Calculated properties

C12H18MnO14S2 in P-1 by r2SCAN+U+rVV10 shifted to the HSE06 gap → refractive index at 589 nm (at 40° from b) 1.49, refractive index at 589 nm (at 33° from a) 1.86, refractive index at 589 nm (at 13° from c) 1.92
MgZn3O4 in Cm by r2SCAN shifted to the HSE06 gap → refractive index at 589 nm (along c) 1.90, refractive index at 589 nm (along b) 1.91, refractive index at 589 nm (perpendicular to the bc plane) 1.91
ordered Cd0.8Zn0.2Te in R3m by r2SCAN shifted to the HSE06 gap+SOC → refractive index at 589 nm (across c) 2.97, refractive index at 589 nm (along c) 2.99
CsBeVSe3 in Cmcm by r2SCAN+rVV10 shifted to the HSE06 gap → refractive index at 589 nm (along a) 1.96, refractive index at 589 nm (along b) 2.50, refractive index at 589 nm (along c) 2.63
AgAuAl2Te4 in I-42m by r2SCAN+rVV10 shifted to the HSE06 gap → refractive index at 589 nm (across c) 3.29, refractive index at 589 nm (along c) 3.50
RbBaTaO4 in P21/m by r2SCAN+rVV10 shifted to the HSE06 gap → refractive index at 589 nm (along b) 1.63, refractive index at 589 nm (at 5° from c) 1.64, refractive index at 589 nm (nearly perpendicular to the bc plane) 1.68
Sr3LaCr2O8 in Amm2 by r2SCAN+U shifted to the HSE06 gap → refractive index at 589 nm (along a) 1.76, refractive index at 589 nm (along b) 1.76, refractive index at 589 nm (along c) 2.16
Na3Al(SO4)3 in R-3 by r2SCAN shifted to the HSE06 gap → refractive index at 589 nm (across c) 1.56, refractive index at 589 nm (along c) 1.55